Computed values

Compound, System, Method, Average lattice thermal conductivity at 300 K [W/(m K)], "κL (⊥ c, 300 K) [W/(m K)]", κph ∥ c at 300 K [W/(m K)], Tr(κL)/3 at 300 K with zero isotopic mass variance [W/(m K)]
rock-salt SrSe, +3% isotropic strain within the (001) plane, PET-OMat-S (machine-learned potential), 7.240, 5.937, 9.844, 7.480